DFT results

With r2SCAN molecular dynamics, we obtain for the Ga PKA in ordered In$_{0.5}$Ga$_{0.5}$As (CuAu-ordered zinc-blende lattice, recoiling atom coordinated by 4 As, 144-atom supercell at 0 K, launched along [-0.41 -1 -0.02] (41° from the nearest bonded neighbour), 1.3 Å impact parameter on the As atom 4.7 Å ahead) (remark: not checked against measurements) an E$_{stored}$ (relaxed defects, E$_{PKA}$ = 24.8 eV) of 5.21 eV. With PBEsol on r2SCAN geometries, we obtain for a recoiling Hf atom in HfO2 (monoclinic baddeleyite structure, axes a < b < c, β = 99°, bonded to 7 O, 192-atom cell at 0 K, kicked along [-0.66 0.46 -1], 10° from pointing at a bonded neighbour, on a line that passes 0.4 Å from the O atom 2.2 Å ahead, one trajectory after a recoil of 61.6 eV) (remark: not checked against measurements) a stored energy E$_{stored}$ of the displacement damage after structural relaxation of 12.09 eV. Calculations on the Sb PKA in gallium antimonide (GaSb) [#216] (4-fold coordinated by Ga, 144 atoms in the cell, 0 K, knock-on direction ≈3° from [100] and 52° from an outward bond vector, Ga atom 4.7 Å ahead and 2.0 Å off that line) with r2SCAN molecular dynamics (remark: not checked against measurements; the atoms were still rearranging at a trajectory's end) yield an E$_{stored}$ (relaxed defects, E$_{PKA}$ = 13.1 eV) of 1.41 eV. Calculations on the Al PKA in aluminum antimonide (AlSb) [#216] (4 Sb nearest neighbours, 144-atom supercell at 0 K, initial velocity ~3° from [110] and 38° from the vector to one of those neighbours, aimed to pass 0.2 Å from the Al atom 4.4 Å ahead) with r2SCAN molecular dynamics (remark: not checked against measurements) yield an E$_{stored}$ (relaxed defects, E$_{PKA}$ = 11.9 eV) of 2.57 eV and an E$_{stored}$ (relaxed defects, E$_{PKA}$ = 24.8 eV) of 4.79 eV. With r2SCAN, we obtain for the Te PKA in antimony telluride (Sb$_{2}$Te$_{3}$) (quintuple-layer tetradymite, 6 bonded Sb, 140 atoms at 0 K with the r2SCAN+rVV10 lattice, PKA direction roughly 3° from [11$\bar{2}$0], 45° from pointing at a bonded neighbour, its line passing 0.2 Å from the Te atom 4.3 Å ahead, a single 22.6 eV recoil event) (remark: not checked against measurements; may depend on the cell's size, as an interstitial ended nearer an image of its vacancy) a stored energy E$_{stored}$ of the displacement damage after structural relaxation of 3.93 eV. With HSE06 on r2SCAN geometries, we obtain for a recoiling O atom in InGaZnO4 (layered, Ga/Zn-ordered structure, axes b < a < c, bonded to 2 Ga and 2 Zn, 182-atom cell at 0 K, kicked about 3° off [-100], 58° from pointing at a bonded neighbour, on a line that passes 0.5 Å from the Ga atom 3.9 Å ahead, one trajectory after a recoil of 24.8 eV) (remark: not checked against measurements) a stored energy E$_{stored}$ of the displacement damage after structural relaxation of 5.14 eV. With r2SCAN molecular dynamics, we obtain for the C PKA in silicon carbide (SiC) [#186] (4H polytype, PKA on one of the inequivalent sites, coordinated by 4 Si, 192-atom supercell at 0 K, recoil direction about 3° from [000$\bar{1}$] and 3° from the direction to a bonded neighbor, impact parameter 0.1 Å with the Si atom 1.9 Å ahead) (remark: not checked against measurements; run without spin, though a magnetic state lies lower) an E$_{stored}$ (relaxed defects, E$_{PKA}$ = 97.2 eV) of 17.92 eV. With PBEsol on r2SCAN geometries, we obtain for a recoiling N atom in Si2N2O (sinoite structure, axes c < b < a, bonded to 3 Si, 200-atom cell at 0 K, kicked about 3° off [001], 63° from pointing at a bonded neighbour, on a line that passes 0.2 Å from the N atom 4.8 Å ahead, one trajectory after a recoil of 61.6 eV) (remark: not checked against measurements) a stored energy E$_{stored}$ of the displacement damage after structural relaxation of 7.26 eV.